{"formula": "InGaZnO4 in a low-density amorphous state at 4.75 g/cm³", "case": "O atom (bonded to 3 In and 1 Zn; 2.59 Å from the defect) at interstitial H (charge -1; as H on metal; nearest metals In at 1.8 Å, Ga at 2.8 Å, In at 3.1 Å, In at 3.1 Å and Zn at 3.2 Å)", "xc": "r²SCAN", "remark": "not checked against measurements; a learned potential made the glass; usually not the lowest form at this charge; without the cell's charged background, about 0.2 eV higher per unit of positive charge; with the core hole its sign may differ", "initial-state ΔBE(O 1s) vs. the O mean in the defect-free film [eV]": 0.08, "initial-state ΔBE(O 1s) vs. the same atom without the defect [eV]": -0.79}